DFT results

With r2SCAN, we obtain for TiCrB in #12 a permittivity at 633 nm (ε1) of 6.7 and a permittivity at 633 nm (ε2) of 27. Calculations on CaVRh2 in #123 with r2SCAN yield a permittivity at 633 nm (ε1) of 7.5 and a permittivity at 633 nm (ε2) of 29. With r2SCAN, we obtain for Lu5Si3C in P63/mcm a permittivity at 633 nm (ε1) of 5.8 and a permittivity at 633 nm (ε2) of 13. Calculations on YIrZn11 in C2/m with r2SCAN yield a permittivity at 633 nm (ε1) of -9.5 and a permittivity at 633 nm (ε2) of 18. With r2SCAN, we obtain for Mg5Ga2Sn2 in #64 a permittivity at 633 nm (ε1) of -22 and a permittivity at 633 nm (ε2) of 24. With r2SCAN, we obtain for Y2ScZn6 in #191 a permittivity at 633 nm (ε1) of -6.7 and a permittivity at 633 nm (ε2) of 12. With r2SCAN, we obtain for Zr5Ge3O in #193 a permittivity at 633 nm (ε1) of 6.5 and a permittivity at 633 nm (ε2) of 17. With r2SCAN, we obtain for BaAu4In2Ga in #166 a permittivity at 633 nm (ε1) of -9.5 and a permittivity at 633 nm (ε2) of 25.